First-principles data

crystal  space group  functional  remark  mixing energy relative to Co2Pt3NiCu2 and Co2Pt3NiAu2 in the C2/m structure [meV atom⁻¹]
Co4Pt6Ni2CuAu3  #1  r²SCAN  doubtful: it includes the strain energy of another functional's geometry  2.221